compound	case	functional	remark	vertical trap level above EV of GaN, charge state 0 → +1 [eV]	reorganization energy in the final charge state, q = 0 → +1 [eV]	configuration coordinate displacement ΔQ for the +1/0 transition [amu^½ Å]
Ga dangling bond back-bonded to three N atoms near the interface of SiO2 on the polar faces of GaN	0.7 Å into the GaN from interface 1, the Ga face, (0001), of GaN against SiO2	HSE06	one site in one model; this method failed its lab check on Si and SiC	1.85	1.15	4.1